pristine CoSi$_2$(111) terminated by a complete Si–Co–Si triple layer, surface Co atom (bonded to 6 Si, and to N of the adsorbate; 0.5 Å below the adsorbate-free surface's top heavy atom; one of 2 alike) beside reacted NF3 (split into N (on Co and Si) and 3 × F (on Si)), surface coverage 0.91 nm⁻² | RPBE ΔSCF on r2SCAN+rVV10 geometries (remark: its lab check passed, but had no case like this; its calibration, in a metal, may not carry over; other products may be lower) | Co 2p3/2 BE (vs. E$_F$, one-point calibration to experiment) 778.23 eV
clean (0001) surface of cobalt, surface Co atom (bonded to 9 Co, and to Cl of the adsorbate; 0.1 Å above the adsorbate-free surface's top heavy atom; one of 3 alike) beside reacted SiMe3Cl (split into C2H6Si (on Co), CH3 (on Co) and Cl (on Co)), surface coverage 1.19 nm⁻² | r2SCAN ΔSCF on r2SCAN+rVV10 geometries (remark: its lab check passed, but had no case like this; its calibration, in a metal, may not carry over; other products may be lower; about the mean of a spin-split line) | Co 2p3/2 BE (vs. E$_F$, one-point calibration to experiment) 778.31 eV